Calculated properties

| Crystal | System | Method | Remark | log10 relative uptake rate (H-terminated Si vs. SiO2, 400 °C) | log10 relative uptake rate (H-terminated Si vs. SiO2, 500 °C) | log10 relative uptake rate (H-terminated Si vs. SiO2, 600 °C) |
|---|---|---|---|---|---|---|
| Si(100)-(2×1), with one H on each dimer atom versus amorphous SiO2 with 4.1 OH per nm² | initial uptake of GeH4 with no inhibitor, precursor at 10 Pa | transition-state theory on optB88-vdW//r2SCAN+rVV10 (no better than guessing on published processes) | r2SCAN+rVV10 missed its lab check on sticking probabilities; first steps on ideal surfaces, not a film's selectivity; one patch of a glass that a learned potential made; the reference surface relaxed to a lower form; the slab has a lower form; this approach missed its lab check on selectivity | -4.2 | -3.5 | -2.9 |